First-principles data

Hg3Te4Zn (11-20) surface in #160, 9.1 Å thick film / HSE / calculated band gap 1.5 eV
AgCu3Ni in #8 / r²SCAN / calculated band gap 0.0 eV
FeRh3Sc4 in #139 / HSE / calculated band gap 0.0 eV
RbEuS2 in R-3m / TM / calculated band gap 0.0 eV
SSb2Te2 in #10, 2D sheet, 3 layers thick / HSE06+D3 / calculated band gap 0.6 eV
AuFeLa3 in #12 / WC / calculated band gap 0.0 eV
Ca2I6Mn in #148, 2D sheet, thickness 1 layer / HISS / calculated band gap 4.9 eV
AgO2Rb3STl2 in #115 / HSE / calculated band gap 1.5 eV
Cu2S2SeSn (110) surface in #36, 11.6 Å thick film / r2SCAN+SOC / calculated band gap 0.2 eV
Ag8AuPt2 (001) surface in #12, 18.3 Å thick film / r²SCAN / calculated band gap 0.0 eV
Ga2In3Te5 (100) surface in #12, 10.9 Å thick film / DFT-LDA / calculated band gap 0.0 eV
Bi2Sb2Sc2Te9 in #8 / HSE06+D3(BJ) / calculated band gap 1.0 eV
CaCuAl in I4/mmm / HSE / calculated band gap 0.0 eV
Mg2Pd (100) surface in #140, 12.6 Å thick film / HSE / calculated band gap 0.0 eV
Ag3PSe4 in #31 / HSE12 / calculated band gap 1.8 eV
Ag2As2CaLi2 (10-11) surface in #166, 7.5 Å thick film / r2SCAN+SOC / calculated band gap 0.5 eV
SSeSnZn in #156 / DFT-LDA / calculated band gap 0.8 eV
Cl4Hf in #13 / HSEsol / calculated band gap 5.2 eV
CoIrSi2Sr in #119 / OFR2 / calculated band gap 0.0 eV
AlCu2InO4 in #10 / DFT-LDA / calculated band gap 1.0 eV
As4Hf2Ni2Pd2Zr in #42 / HSE / calculated band gap 0.5 eV
BeP2 (001) surface in #15, 7.5 Å thick film / WC / calculated band gap 0.5 eV
Y2Ni2Sn in P4/mbm, (100) surface, 7.3 Å film / r²SCAN / calculated band gap 0.0 eV
Mg2SSe in I-42d, (110) surface, 12.3 Å film / HSE / calculated band gap 3.9 eV
Heusler AlPd2Ti (110) surface, 10.9 Å thick film / HISS / calculated band gap 0.0 eV
CoRu3 (0001) surface in #194, 4.2 Å thick film / GGA-PBEsol / calculated band gap 0.0 eV
C2Mg, slab cut parallel to the (110) plane, approximately 14 Å thick / HSEsol / calculated band gap 3.5 eV
CGe2Si2 (100) surface in #44, 7.1 Å thick film / r2SCAN+rVV10 / calculated band gap 0.0 eV
alpha-Cl4Th / HSE / calculated band gap 5.4 eV
NaO3Ta in #161 / GW (G0W0@r2SCAN) / calculated band gap 4.5 eV [observed: NaO3Ta (perovskite, Pnma): band gap 4.0 eV (powder, solid-state synthesis at 850 °C)]
Mg3SSe2 (010) surface in #9, 6.2 Å thick film / HSE / calculated band gap 3.7 eV
AlAu2BaGa (100) surface in #129, 9.2 Å thick film / HISS / calculated band gap 0.0 eV